{"formula": "ordered AlSb0.5As0.5", "sg": "P-4m2, tetragonal", "case": "Zn(Al) defect, an ordered alloy", "xc": "DD-RSH-CAM", "remark": "this charge state isn't settled", "nearest-neighbor Zn-As distance (charge state +1) [angstrom]": 2.46, "off-centre displacement of the Zn atom at charge +1 [angstrom]": 0.20}